Calculated properties

* wolframite InTaO4 (P2/c): r2SCAN meta-GGA fraction of the positive contribution to thermal expansion canceled by modes with negative Grüneisen parameters at 300 K (r2SCAN) 3 %, mean linear thermal expansion coefficient at 300 K within the full quasi-harmonic approximation (r2SCAN) 4.1 ×10⁻⁶ K⁻¹
* Ca2Co11O22 (P1): r²SCAN+U (remark: the magnetic order is undecided) magnetic moment per atom 0.03 μB/atom
* K2CuZnSb2 (P-6m2), (11-21) surface: r²SCAN+rVV10 surface energy per unit area 0.56 J m⁻²
* Mg2Hg (P6_222, #180): r2SCAN meta-GGA width of the photon-energy interval showing hyperbolic behaviour 0.00 eV, C* 1, CIELAB lightness 94, a* (redness/greenness) 0.00, CIE 1976 colour parameter b* 1, minimum plasma energy over polarizations 4.98 eV
* ZnGeN2 (Pmc2_1, #26): r2SCAN meta-GGA E_form -0.29 eV/atom
* AlN (Pbam, #55): HSE06 hybrid DFT computed bandgap energy 5.49 eV; vs observed: AlN (hexagonal, P63mc): band gap = 6.0 eV
* Cu3TaTe4 (Fmm2, #42): AMSET without the carriers' screening of phonons (r²SCAN's bands fitted to HSE06's, with spin-orbit coupling) AMSET-calculated electron mobility μe at 600 K 39 cm² V⁻¹ s⁻¹, maximum n-type power factor at 600 K (AMSET) 26.5 μW/(cm K²), Seebeck coefficient calculated with AMSET at 600 K and an electron concentration of 10¹⁹ cm⁻³ -477 μV/K, ZT at optimal n-type doping (T = 600 K, assumed κL) 1.06, AMSET electron mobility along the second-best axis at 600 K 33 cm² V⁻¹ s⁻¹, polar optical phonon scattering rate of electrons in the pure crystal at 600 K 29.8 per ps
* Sc4GeS3 (Pmmm, #47), spin-orbit: if heavy: linear response in r²SCAN electron-phonon mass enhancement parameter λ 0.38
* AlAsO4 (P2/c, #13): r2SCAN meta-GGA r2SCAN Boltzmann-transport lattice thermal conductivity κl along the best-conducting direction at 300 K 31.32 W m-1 K-1
* CdHfS3 (R-3): r2SCAN meta-GGA magnetic moment per atom 0.00 μB/atom
* Y2CS (P63/mmc): HSE06 hybrid DFT formation energy ΔEcp relative to the most competing phases 26 meV/atom
* SiP (P4_2/m, #84): r2SCAN meta-GGA E_form -0.15 eV/atom; vs observed: SiP (Cmc21): formation enthalpy = -62 kJ/mol (298 K, relative to white phosphorus)